DFT results

TiGe2O6 (space group P-31m, No. 162) (temperature: 300) was studied in Boltzmann equation in PET-MAD, on a structure that the potential relaxed and DFT didn't, where its fractional contribution of the wave-like channel to κph at T = 300 K from the BTE using a machine-learning potential (MLP) equals 5.08 %, its four-phonon scattering rate normalized to the total rate for heat-carrying phonons at 300 K (BTE with MLP force constants) equals 3.3 %, its mean free path above which phonons carry half of the heat at 300 K (Boltzmann transport, machine-learned potential) equals 21.9 nm, its lattice thermal conductivity along the a axis at 300 K from the Boltzmann transport equation with a machine learning interatomic potential equals 11.89 W/(m·K), its lattice thermal conductivity along the b axis at 300 K from the Boltzmann transport equation with a machine-learning potential equals 11.89 W/(m·K) and its lattice contribution to the c-axis thermal conductivity at 300 K from Boltzmann transport theory with a machine learning potential (MLP) equals 11.38 W/(m·K). Cd2SbP3 (space group P41, No. 76) (temperature: 300) was studied in Boltzmann equation in PET-MAD, on a structure that the potential relaxed and DFT didn't, where its fractional contribution of the wave-like channel to κph at T = 300 K from the BTE using a machine-learning potential (MLP) equals 2.82 %, its four-phonon scattering rate normalized to the total rate for heat-carrying phonons at 300 K (BTE with MLP force constants) equals 9.7 %, its mean free path above which phonons carry half of the heat at 300 K (Boltzmann transport, machine-learned potential) equals 99.4 nm, its lattice thermal conductivity along the a axis at 300 K from the Boltzmann transport equation with a machine learning interatomic potential equals 2.56 W/(m·K), its lattice thermal conductivity along the b axis at 300 K from the Boltzmann transport equation with a machine-learning potential equals 2.56 W/(m·K) and its lattice contribution to the c-axis thermal conductivity at 300 K from Boltzmann transport theory with a machine learning potential (MLP) equals 2.52 W/(m·K).